compound & space group & theory & remark & highest zone-center phonon frequency [cm⁻¹] \\
\hline
Pd$_{2}$S$_{3}$Tl & R$\bar{3}$m & r2SCAN+rVV10 & without LO-TO splitting & 323 \\